DFT results

atomic O adsorbed on bare TiN(111), ending in Ti, coverage 1.08 per nm²
functional: r²SCAN+rVV10
remark: this method missed its lab check; the slab's magnetism is unchecked; the slab's magnetism is probably much exaggerated
adsorption energy, defined as E(adsorbate/surface) − E(surface) − E(free adsorbate): -8.59 eV
adsorption energy with respect to 1/2 O₂(g): -5.76 eV

Pca2₁ Hf₀.₅Zr₀.₅O₂ with 3.12% Ca on cation sites, compensated by vacancies on 1.56% of O sites, (111) film at +2% biaxial strain, one quasi-random Zr16Hf15CaO63 cell, uniform polarization reversal through the tetragonal structure
functional: r²SCAN+rVV10
remark: this method missed its lab check; the tetragonal structure is no minimum here, so the path may pass by others; real films switch at far lower fields
Ec (intrinsic, max. path slope, forward): 8.4 MV/cm
Ec,int from the path's maximum slope, backward direction: 5.1 MV/cm

antiparallel bilayer SnSe₂ with AbC AcB stacking, at +4% biaxial strain, sites lettered from the bottom, anions in capitals
functional: HSE06 on r²SCAN+rVV10 geometries
remark: not checked against measurements
valence band edge Ev relative to the upper vacuum level (at fractional position 0.41 along the line from Γ to K): -6.673 eV
proportion of the valence-band-edge state localised in layer 1 from the bottom: 50 %
proportion of the valence-band-edge state localised in layer 2 from the bottom: 50 %
E_CBM at M w.r.t. the vacuum above the top surface: -5.335 eV
fraction of the CBM probability density in layer 1 from the bottom: 35 %
fraction of the CBM probability density in layer 2 from the bottom: 65 %

gas-phase reaction SiI3N(C(CH3)(NCH(CH3)2))(CH(CH3)2) → SiI2N(C(CH3)(NCH(CH3)2))(CH(CH3)2) + I
functional: a collision-limit estimate on r²SCAN-D4//PBE0-D3(BJ) with Lindemann falloff
remark: not checked against measurements
log10 of an upper bound on the rate constant in s⁻¹ at 300 °C, in 100 Pa of N₂: -4.1

bare Cu(111), tetrakis(dimethylamido)hafnium adsorbed on a full inhibitor layer of pyrrole (bound by pyrrole → C4H4N* + ½ H2; 4.0 per nm²), less one molecule per cell,, 1.48 nm² cell
functional: optB88-vdW//r²SCAN+rVV10
remark: not checked against measurements; the inhibitors move aside, over an unknown barrier
molecular adsorption energy (negative if bound): -1.36 eV

TiB₂ (titanium diboride) (P6/mmm), Ru interstitial migration
functional: r²SCAN
net atomic charge of Ru from Bader analysis, lowest-energy state: -0.53 e
magnetic moment of Ru in the lowest-energy state: 0.0 μ_B
ground-state relaxation volume: 23.7 Å³
nearest ruthenium-titanium separation in the lowest-energy state: 1.97 angstrom
nearest ruthenium-boron separation in the lowest-energy state: 2.02 angstrom

neutral Si–N hydrolysis of SiH(OH)₂-NHSiH₃ (Si3N4 cluster model) in water, 3 further explicit waters, in pure water, direct path with no adduct
functional: LC-ωPBE-D3(BJ)/SMD//B3LYP-D4
remark: this method missed its lab check; ωB97M-V's Si-N barriers are far below those from measured etch rates
Gibbs free energy barrier at 25 °C (largest rise from the reactants or any preceding minimum): 83.0 kJ/mol
base-10 logarithm of the per-bond Eyring rate (s⁻¹) in neat water at 25 °C: -1.7

CFCl + H⁻ channel of DEA to gaseous CHFCl
functional: PBE0-D3(BJ)//ωB97X-D3(BJ)
remark: not checked against measurements
reaction threshold energy from thermochemistry at 0 K: 2.80 eV

Si(110), with one H on each top Si atom, etch step (*Si)(*SiH)2SiF + HCl(g) → (*Si)(*SiH)SiClF + *SiH2 (HCl breaking the Si-Si chain bond), 1.25 nm² cell
functional: transition-state theory on r²SCAN+rVV10
remark: this method missed its lab check on barriers
base-10 logarithm of the reaction rate in s⁻¹ per unoccupied site, starting from the gaseous reactant at 1 Torr and 25 °C: -21.5
base-10 logarithm of the reaction rate in s⁻¹ per unoccupied site, starting from the gaseous reactant at 1 Torr and 250 °C: -11.0
base-10 logarithm of the reaction rate in s⁻¹ per unoccupied site, starting from the gaseous reactant at 1 Torr and 600 °C: -5.3
log10 k (k in s⁻¹, reaction from the adsorbed state, 25 °C): -15.6
log10 k (k in s⁻¹, reaction from the adsorbed state, 250 °C): -3.8

cyclo[CH(CH3)CH2CH2CH2CH2] adsorbed on Ru(0001)
functional: rev-vdW-DF2
remark: this method missed its lab check
energy of adsorption (negative = exothermic): -0.77 eV
E_form using CH₄ gas and H₂ gas as references: 3.23 eV

Ba2Nb5O9 (P4/mmm), r2SCAN structure
functional: r²SCAN + spin-orbit coupling
average Fermi velocity: 5.84 ×10⁵ m/s

amorphous In2O3, O atom (neighbours In at 2.04 Å (which has 5 O), In at 2.05 Å (5 O), In at 2.14 Å (5 O)), defect-free, quenched sample 2, 1 eV broadening, energy scale calibrated to ZnO's measured peak
functional: r²SCAN with a full core hole
remark: not checked against measurements; a learned potential made the glass
maximum cross-section σ_max of the 1st of 3 O K-edge absorption peaks: 1.05 Mb
O K-edge XAS peak cross-section (peak 2 of 3): 0.78 Mb
σ_abs at the 3rd of 3 O K-edge peaks: 0.55 Mb

gas-phase Se(NCO)₂ fragmentation yielding Se(NCO) and NCO
functional: r²SCAN-D4//ωB97X-D3(BJ)
remark: not checked against measurements
bond cleavage energy at 0 K: 2.38 eV

a free-standing (112) film of 8 cation layers cut from tetragonal (P42/nmc) Hf0.5Zr0.5O2, indexed on a 3.6 × 3.6 × 5.2 Å cell, Hf and Zr in alternate planes, at +1.5% biaxial strain, bare
functional: one-shot HSE06 on r²SCAN+rVV10 orbitals and geometries
remark: not checked against measurements; it may have no barrier to the lower form; only metastable
surface formation energy (mean of both faces, relative to the equally strained crystal): 1.6 J m⁻²
excess energy over the strain-free bulk monoclinic polymorph (P21/c): 603.9 meV per cation

one Ca atom on free-standing pristine monolayer 1H-MoS2, where it lands, in a periodic sheet of 81 atoms
functional: r²SCAN+rVV10
remark: the spin state depends on the k-mesh
HOMO energy relative to the vacuum level on the atom's side: -3.74 eV
absolute LUMO level on the vacuum scale, atom side: -3.67 eV

HBr adsorbate on a bare α-Al₂O₃(0001) slab, coverage 0.73 per nm², reacted: split into Br (on Al) and H (on O), 1 Br-H bond opened
functional: r²SCAN+rVV10
remark: not checked against measurements
reaction energy for chemisorption from the gas, with reaction at the surface (negative = exothermic): -2.25 eV